Computed values

MACE-MPA-0 (machine-learned potential) predicts that Zr₂Si₃Ge₅ (space group I-4m2) (remark: doubtful: it relaxed to a cell whose proportions differ from the given one's by over 8%) has a formation energy of 0.2 eV/atom.
PBE+D3(BJ) predicts that Sb₄As₃Br₃ (space group C2/m) has a lattice constant a of 18.87 Å, a lattice constant b of 4.036 Å, a lattice constant c of 7.314 Å, a density of 5.704 g/cm³, a mean distance to the nearest neighbour of 2.820 Å and a β of the conventional cell of 95.95 °.